{"formula": "CdO", "sg": "Pmmn", "case": "neutral Cd vacancy (site 1 of 2), 24-atom cell, Cd-rich", "xc": "DFT (PBEsol)", "ΔEf [eV]": 5.05}
{"formula": "orthorhombic AsGa3P2", "sg": "Pmn21", "case": "neutral vacant Ga site (Va_Ga) (next to 3 As and 1 P), supercell size: 24 atoms, reference: pure elements", "xc": "DFT-LDA", "remark": "doubtful: it includes the strain energy of another functional's geometry", "ΔEf [eV]": 3.68}
{"formula": "rhombohedral vanadium tantalum niobium carbide (VTa2NbC4)", "sg": "R3m", "case": "neutral vacant vanadium site (Va_V), supercell size: 32 atoms, reference: pure elements", "xc": "DFT (r2SCAN)", "ΔEf [eV]": 4.53}
{"formula": "Sr3Pd4Sb4", "sg": "Pmmm", "case": "neutral Pd-on-Sb antisite (10-fold site), 33-atom cell, from the pure elements", "xc": "PET-OMat-S (machine-learned potential)", "ΔEf [eV]": 1.25}